Computed values

Compound & Case & Theory & Remark & pKa value at 25 °C & Standard reaction Gibbs energy at 25 °C [kJ mol⁻¹] \\
\hline
acid dissociation [Y(C3H3O4)(H2O)7]²⁺ ⇌ [Y(C3H2O4)(H2O)5]⁺ + 2 H2O + H⁺ in water & ligand, in any protonation state: malonate & ωB97M-V/SMD//B3LYP-D4 with 12 explicit outer waters & this method missed its lab check; the method's mean absolute error on like measurements is 1.6 log units & 0.9 & 5.1 \\